Computed values

4H-SiC, Ru_i center, 4H polytype, charge -1, spin 1/2, about C1 symmetry, nucleus: C with 3 Si at 1.76 to 1.95 Å and 1 Ru at 2.00 Å, 2.0 Å from the atom with the most spin
functional: r²SCAN on HSE06 geometries
Voronoi spin population of the atom: 0.299 electrons

m-HfO2, (C_O–Zr_Hf) defect complex, charge +1, spin 1/2, on the O site with 3 Hf at a mean 2.08 Å, about C1 symmetry, nucleus: Hf with 7 O at 2.04 to 2.24 Å, 3.14 Å from the atom with the most spin
functional: r²SCAN on HSE06 geometries
Voronoi spin population of the atom: 0.011 electrons

diamond cubic Si, (Al_Si–Te_Si) defect complex, charge 0, spin 1/2, about C3v symmetry, nucleus: Te with 3 Si at 2.62 Å and 1 Al at 2.69 Å, part of the defect, 2.62 Å from the atom with the most spin
functional: r²SCAN on HSE06 geometries
remark: the cell is far too small for this state
Voronoi spin population of the atom: 0.021 electrons

zinc blende GaP, Cr_Ga center, charge 0, spin 3/2, about C3v symmetry, nucleus: Ga with 4 P at 2.35 to 2.36 Å, 3.81 Å from the atom with the most spin, mean of 3 alike
functional: HSE06
Voronoi spin population of the atom: 0.004 electrons
PAW-sphere s spin population of the atom: 0.002 electrons
p-orbital spin population in the atom's PAW sphere: -0.002 electrons
d-orbital spin population in the atom's PAW sphere: 0.001 electrons

HfSiO4 (I41/amd), La on Hf's site next to interstitial H, charge -1, spin 1/2, about C1 symmetry, nucleus: Si with 4 O at 1.62 to 1.64 Å, 1.87 Å from the atom with the most spin
functional: DD-PBE0 on HSE06 geometries
remark: this charge is never the stable one
Voronoi spin population of the atom: 0.000 electrons

HfZrO4 (Pc), (Al_Zr–La_Hf) defect complex, polar orthorhombic phase, Hf and Zr in alternate (001) planes, charge -1, spin 1/2, about C1 symmetry, nucleus: Hf with 7 O at 2.05 to 2.27 Å, 2.11 Å from the atom with the most spin
functional: HSE06
remark: this charge is never the stable one
Voronoi spin population of the atom: -0.017 electrons
PAW-sphere s spin population of the atom: -0.001 electrons
p-orbital spin population in the atom's PAW sphere: -0.001 electrons
d-orbital spin population in the atom's PAW sphere: -0.017 electrons

β-Si3N4, (C_Si–Ge_Si) defect complex, charge -1, spin 1/2, about C1 symmetry, nucleus: C with 3 N at 1.43 to 1.45 Å, part of the defect and with the most spin
functional: r²SCAN on HSE06 geometries
Voronoi spin population of the atom: 0.622 electrons